Formula & Symmetry & Method & Remark & Energy of mixing from KZn2BO3Cl2 and KMg2BO3Cl2 in the R32 structure [meV/atom] \\
\hline
BCl2KMgO3Zn & R3, No. 146 & LDA+U & doubtful: it includes the strain energy of another functional's geometry & -1.667 \\